DFT results

At the r²SCAN level, Cu at the symmetric tilt GB in hcp Ru with boundary plane (10-11) and tilt axis [1-210] (substituted for Ru, areal solute concentration 1.52 atoms/nm²) shows a minimum Cu-Ru distance of 2.53 Å, a copper solute charge by Bader partitioning of 0.03 e and an expansion normal to the boundary relative to the clean boundary of -0.02 Å.